Simulation summary

Compound & System & Theory & Remark & Product-state length of the new Br-Al bond [Å] \\
\hline
glassy AlOF & ligand transfer F* + SiBr4 → Br* + SiFBr3, which hands Br to a top Al atom (originally bonded to 4 F and 2 O), simulation cell with a 1.39 nm² cross-section parallel to the surface & r2SCAN+rVV10 & one site of one small amorphous model; the starting site has a lower form & 2.75 \\